Calculated properties

With r2SCAN+rVV10, we obtain for Sc2MnGe2(100) surface [P4/mbm] (9.8 Å thick) (remark: not the ground state) a work function Φ of 3.40 eV.
Calculations on Au2Ag3Cu2(110) surface [Cmmm] (12.0 Å thick) with SOGGA yield a work function Φ of 4.48 eV.
With MVS, we obtain for YHfN2(11-20) surface [R-3m] (4.9 Å thick) a work function Φ of 2.67 eV.
With r2SCAN meta-GGA, we obtain for a (100) slab of LiO3 (lithium ozonide) [Imm2] (4.1 Å thick) a work function Φ of 5.37 eV.
With DFT-LDA, we obtain for LaBi3(100) surface [I4/mmm] (7.1 Å thick) a work function Φ of 4.11 eV.
With DFT-LDA, we obtain for PdIn4(001) surface [P4/nbm] (11.6 Å thick) a work function Φ of 4.05 eV.
With r2SCAN+SOC, we obtain for CaCu2As2(100) surface [P4/nmm] (4.1 Å thick) a work function Φ of 4.18 eV.
With DFT-LDA, we obtain for the (100) surface of Cd5SSe4 [Immm] (7.9 Å film) a work function Φ of 5.23 eV.
Calculations on a film, in (0001) orientation, of Mg4IrCu2 (about 14 Å thick, orientation given in the ordered crystal's axes, with indium in place of the outermost magnesium) with DFT (PBEsol) yield a work function Φ of 4.40 eV.
Calculations on a (001) film of CdSn4Se5 (about 15 Å thick ({100} on the underlying cubic axes), with Te for the outermost Se) with r2SCAN meta-GGA (remark: doubtful) yield a work function Φ of 4.08 eV.
Calculations on TiTa4Mo5(110) surface [P4/mmm] (9.0 Å thick) with r2SCAN meta-GGA yield a work function Φ of 4.68 eV.
Calculations on the (010) surface of Pt3Cu7 [C2/m] (5.6 Å film) with r2SCAN meta-GGA yield a work function Φ of 5.03 eV.
Calculations on IrRh2Ni2Al5(11-20) surface [R3m] (6.2 Å thick) with DFT (PBEsol) yield a work function Φ of 4.94 eV.
Calculations on Ti5Mo(001) surface [P-1] (6.6 Å thick) with WC yield a work function Φ of 3.61 eV.
With rMS-RPBEl, we obtain for a (111) slab of Fe (iron) [Fm-3m] (5.9 Å thick) (remark: doubtful) a work function Φ of 4.58 eV. Measurements on Fe (bcc, Im-3m) find a work function of 4.81 eV (single crystal, (111) face, photoemission).
Calculations on a (10-10) film of Ni6Zn2Ge (about 12 Å thick (on the ordered crystal's own axes), with Au for the outermost Ni) with vdW-DF3-opt1 yield a work function Φ of 5.32 eV.
Calculations on the (100) surface of Cu2AlTeSe2 [Cmc21] (17.7 Å film) with MVS yield a work function Φ of 5.81 eV.
With HSE06 hybrid DFT, we obtain for LaCuNiGe2(100) surface [P4/nmm] (4.2 Å thick) a work function Φ of 2.92 eV.
Calculations on hexagonal zirconium monoxide(10-10) surface [P-62m] (12.1 Å thick) with HISS yield a work function Φ of 3.71 eV.
Calculations on Sr2Pt2In(100) surface [C2/c] (19.9 Å thick) with HSE06 hybrid DFT yield a work function Φ of 2.87 eV.
Calculations on the (11-20) surface of Nb4AgSnC2 [P-6m2] (7.9 Å film) with DFT (PBEsol) yield a work function Φ of 3.80 eV.
Calculations on the (10-10) surface of PdNiCu2 [R-3m] (6.7 Å film) with r2SCAN meta-GGA (remark: doubtful) yield a work function Φ of 4.72 eV.
With r2SCAN meta-GGA, we obtain for the (110) surface of CaZnIn4 [Cmcm] (13.0 Å film) a work function Φ of 3.64 eV.
Calculations on a film, in (110) orientation, of CaHg (around 10 Å in thickness) with DFT-LDA (remark: doubtful: the run may have ended in a false, metastable or unconverged electronic or spin state) yield a work function Φ of 3.42 eV.